Computed values

* Cd3Zn3TeS2Se3(10-10) (P31m, no. 157), thickness t = 18.9 Å: DFT-r2SCAN electron affinity 4.01 eV
* CdHgS2(11-20) (P3m1, no. 156), thickness t = 8.3 Å: PW91 electron affinity 4.52 eV
* Sc2InGaO6(10-10) (P-3m1, no. 164), thickness t = 8.7 Å: rSCAN electron affinity 3.69 eV
* zinc-blende aluminum antimonide(110), thickness t = 13.2 Å: DFT-PBE electron affinity 4.12 eV; vs experimental value: electron affinity = 3.6 eV (single crystal, (110) face, 300 K)
* calcium metavanadate(110) (C2/m, no. 12), thickness t = 10.4 Å: DFT-PBEsol electron affinity 4.88 eV
* AlInO3(10-10) (P63/mmc, no. 194), thickness t = 5.6 Å: DFT-PBE electron affinity 4.56 eV
* HfZrTiSe6 (R3, no. 146), sheet, 1-layer: rev-vdW-DF2 electron affinity 5.43 eV
* zinc selenide, (10-10) film, roughly 14 Å in thickness, outermost Se sites occupied by S: DFT-PBE electron affinity 4.02 eV